Calculated properties

Task: estimate the r2SCAN result for an O atom (bonded to 1 In, 1 Ga and 2 Zn; 3.26 Å from the defect) at an O vacancy holding one H (charge +1; as H on metal; the missing O was bonded to 2 In, 1 Ga and 1 Zn; nearest metals Ga at 2.0 Å, In at 2.3 Å, Zn at 2.3 Å, In at 2.4 Å and Zn at 3.3 Å) in InGaZnO4 in the amorphous phase (remark: such values missed their lab check; a learned potential made the glass).
Answer: NQCC C_Q for ¹⁷O -2.40 MHz and ηQ 0.47

Task: estimate the HSE06-D3(BJ)//r2SCAN+rVV10 result for the reaction O-H* + Ru(cymene)(chd) → O-Ru(cymene)(chd·H)* (Ru(cymene)(chd) = (1,3-cyclohexadiene)(p-cymene)ruthenium) on amorphous SiO2 with 4.1×10¹⁴ OH/cm² (1.45 nm² cell) (remark: not checked against measurements; one patch of a glass that a learned potential made; the slab has a lower form).
Answer: energy change of reaction from isolated reactants to adsorbed products -1.16 eV